DFT results

r2SCAN+rVV10//rev-vdW-DF2 predicts that an adlayer of atomic Si on Ru(10-15) (1.35 nm² cell) has an E_form per adsorbate (mean, 0.7 nm⁻², reference states SiH₄(g), H₂(g)) of -2.45 eV, an E_form per adsorbate (mean, 3.0 nm⁻², reference states SiH₄(g), H₂(g)) of -2.23 eV, an E_form per adsorbate (mean, 5.9 nm⁻², reference states SiH₄(g), H₂(g)) of -2.10 eV, an E_form per adsorbate (mean, 7.4 nm⁻², reference states SiH₄(g), H₂(g)) of -1.97 eV, an E_form per adsorbate (mean, 8.9 nm⁻², reference states SiH₄(g), H₂(g)) of -1.82 eV and an E_form per adsorbate (mean, 11.8 nm⁻², reference states SiH₄(g), H₂(g)) of -1.57 eV.
r2SCAN+rVV10//rev-vdW-DF2 predicts that a layer of P adatoms on the Si-terminated (101̄1) surface of hexagonal MoSi₂ (cell cross-section 1.07 nm^2) (remark: not checked against measurements; at best metastable in rev-vdW-DF2) has an E_form per adsorbate (mean, 16.9 nm⁻², reference states PH₃(g), H₂(g)) of -0.26 eV.
RPBE//rev-vdW-DF2 predicts that an adlayer of MoCp on Mo(321) (cell cross-section 1.67 nm^2) (remark: not checked against measurements) has an adsorbate formation energy averaged over the layer, 0.6 nm⁻², with chemical potentials set by Mo(s), CH₄(g) and H₂(g) of 5.15 eV, an adsorbate formation energy averaged over the layer, 1.2 nm⁻², with chemical potentials set by Mo(s), CH₄(g) and H₂(g) of 5.20 eV, an adsorbate formation energy averaged over the layer, 1.8 nm⁻², with chemical potentials set by Mo(s), CH₄(g) and H₂(g) of 5.21 eV, an adsorbate formation energy averaged over the layer, 2.4 nm⁻², with chemical potentials set by Mo(s), CH₄(g) and H₂(g) of 5.27 eV, an adsorbate formation energy averaged over the layer, 3.6 nm⁻², with chemical potentials set by Mo(s), CH₄(g) and H₂(g) of 5.94 eV and an adsorbate formation energy averaged over the layer, 4.2 nm⁻², with chemical potentials set by Mo(s), CH₄(g) and H₂(g) of 6.20 eV.
RPBE//rev-vdW-DF2 predicts that C-covered Ni(111) surface (atomic C adlayer) (cell cross-section 0.85 nm^2) (remark: not checked against measurements; the surface itself rearranges; at best metastable in rev-vdW-DF2; may be far too high, as forms that rebuild the surface were set aside) has an E_form per adsorbate (mean, 11.8 nm⁻², reference states CH₄(g), H₂(g)) of 2.13 eV.
rev-vdW-DF2 gives an acac overlayer on the mixed Al/Co termination of CoAl(110) (0.91 nm² cell, acac: acetylacetonate) (remark: not checked against measurements; the surface itself rearranges) a ΔEf per adsorbate at θ = 3.3 nm⁻² (ref. CH₄(g), H₂O(g), H₂(g)) of 3.81 eV.
r2SCAN+rVV10//rev-vdW-DF2 predicts that a layer of surface-bound methylcyclopentadienyl groups on (211)-oriented iridium (cell cross-section 1.82 nm^2) (remark: not checked against measurements; a forced packing, past saturation) has an E_form per adsorbate (mean, 3.8 nm⁻², reference states CH₄(g), H₂(g)) of 5.55 eV and an E_form per adsorbate (mean, 4.4 nm⁻², reference states CH₄(g), H₂(g)) of 6.36 eV.
RPBE//rev-vdW-DF2 predicts that NH adlayer on the Rh(211) surface (cell cross-section 1.07 nm^2) has an E_form per adsorbate (mean, 0.9 nm⁻², reference states NH₃(g), H₂(g)) of 0.25 eV, an E_form per adsorbate (mean, 3.7 nm⁻², reference states NH₃(g), H₂(g)) of 0.35 eV, an E_form per adsorbate (mean, 5.6 nm⁻², reference states NH₃(g), H₂(g)) of 0.45 eV, an E_form per adsorbate (mean, 7.5 nm⁻², reference states NH₃(g), H₂(g)) of 0.61 eV, an E_form per adsorbate (mean, 9.4 nm⁻², reference states NH₃(g), H₂(g)) of 0.72 eV and an E_form per adsorbate (mean, 11.2 nm⁻², reference states NH₃(g), H₂(g)) of 0.88 eV.
optB88-vdW//rev-vdW-DF2 predicts that CHC adlayer on the Pt(111) surface (cell cross-section 1.29 nm^2) has an E_form per adsorbate (mean, 0.8 nm⁻², reference states CH₄(g), H₂(g)) of 3.05 eV.
rev-vdW-DF2 predicts that the (111) facet of NiSi, Ni/Si-terminated, with adsorbed CH₃C (cell cross-section 1.16 nm^2) (remark: not checked against measurements; the surface itself rearranges) has an E_form per adsorbate (mean, 6.9 nm⁻², reference states CH₄(g), H₂(g)) of 1.84 eV, an E_form per adsorbate (mean, 8.6 nm⁻², reference states CH₄(g), H₂(g)) of 2.05 eV, an E_form per adsorbate (mean, 9.5 nm⁻², reference states CH₄(g), H₂(g)) of 2.17 eV and an E_form per adsorbate (mean, 10.4 nm⁻², reference states CH₄(g), H₂(g)) of 2.31 eV.
RPBE//rev-vdW-DF2 gives the (CH₃)₃CN adlayer on the Mo/N-terminated β-Mo₂N(001) surface (cell cross-section 1.62 nm^2) (remark: not checked against measurements; a forced packing, past saturation) a ΔEf per adsorbate at θ = 4.3 nm⁻² (ref. CH₄(g), NH₃(g), H₂(g)) of 4.61 eV.
optB88-vdW//rev-vdW-DF2 predicts that the CH₃CH(CH₃)O adsorbate layer on the Si termination of TiSi(210) (axis convention b < c < a) (cell cross-section 0.97 nm^2) (remark: not checked against measurements) has a ΔEf per adsorbate at θ = 1.0 nm⁻² (ref. CH₄(g), H₂O(g), H₂(g)) of 0.54 eV, a ΔEf per adsorbate at θ = 2.1 nm⁻² (ref. CH₄(g), H₂O(g), H₂(g)) of 0.46 eV, a ΔEf per adsorbate at θ = 3.1 nm⁻² (ref. CH₄(g), H₂O(g), H₂(g)) of 0.46 eV, a ΔEf per adsorbate at θ = 4.1 nm⁻² (ref. CH₄(g), H₂O(g), H₂(g)) of 0.47 eV and a ΔEf per adsorbate at θ = 5.1 nm⁻² (ref. CH₄(g), H₂O(g), H₂(g)) of 0.79 eV.
r2SCAN+rVV10//rev-vdW-DF2 gives Cp/Si-terminated CoSi₂(111) (cell cross-section 1.49 nm^2) (remark: not checked against measurements; the thin slab's top layer has slid) an E_form per adsorbate (mean, 3.4 nm⁻², reference states CH₄(g), H₂(g)) of 6.17 eV.
r2SCAN+rVV10//rev-vdW-DF2 predicts that an adlayer of acac on Ni-terminated δ-Ni2Si(100) (axes b < a < c) (1.05 nm² cell, acac: acetylacetonate) (remark: not checked against measurements; a forced packing, past saturation) has a ΔEf per adsorbate at θ = 4.8 nm⁻² (ref. CH₄(g), H₂O(g), H₂(g)) of 5.70 eV.
rev-vdW-DF2 gives the Si/Ti-terminated (131) surface of C54-type TiSi₂ with an adsorbed CH₃C layer (lattice constants a < b < c) (cell cross-section 1.11 nm^2) (remark: not checked against measurements) an E_form per adsorbate (mean, 0.9 nm⁻², reference states CH₄(g), H₂(g)) of 1.32 eV, an E_form per adsorbate (mean, 1.8 nm⁻², reference states CH₄(g), H₂(g)) of 1.27 eV, an E_form per adsorbate (mean, 2.7 nm⁻², reference states CH₄(g), H₂(g)) of 1.34 eV, an E_form per adsorbate (mean, 3.6 nm⁻², reference states CH₄(g), H₂(g)) of 1.38 eV, an E_form per adsorbate (mean, 5.4 nm⁻², reference states CH₄(g), H₂(g)) of 1.46 eV and an E_form per adsorbate (mean, 7.2 nm⁻², reference states CH₄(g), H₂(g)) of 1.58 eV.
rev-vdW-DF2 predicts that an adlayer of CH3O on Al-terminated RuAl(100) (1.07 nm² cell) (remark: not checked against measurements) has a ΔEf per adsorbate at θ = 0.9 nm⁻² (ref. CH₄(g), H₂O(g), H₂(g)) of -0.34 eV, a ΔEf per adsorbate at θ = 2.8 nm⁻² (ref. CH₄(g), H₂O(g), H₂(g)) of -0.37 eV, a ΔEf per adsorbate at θ = 5.6 nm⁻² (ref. CH₄(g), H₂O(g), H₂(g)) of -0.33 eV, a ΔEf per adsorbate at θ = 7.4 nm⁻² (ref. CH₄(g), H₂O(g), H₂(g)) of -0.28 eV, a ΔEf per adsorbate at θ = 8.4 nm⁻² (ref. CH₄(g), H₂O(g), H₂(g)) of -0.22 eV and a ΔEf per adsorbate at θ = 11.2 nm⁻² (ref. CH₄(g), H₂O(g), H₂(g)) of 0.17 eV.
optB88-vdW//rev-vdW-DF2 predicts that an adlayer of NH2 on Al/Ni-terminated NiAl(110) (0.94 nm² cell) (remark: not checked against measurements; the surface itself rearranges) has an E_form per adsorbate (mean, 10.7 nm⁻², reference states NH₃(g), H₂(g)) of -0.38 eV and an E_form per adsorbate (mean, 12.8 nm⁻², reference states NH₃(g), H₂(g)) of -0.28 eV.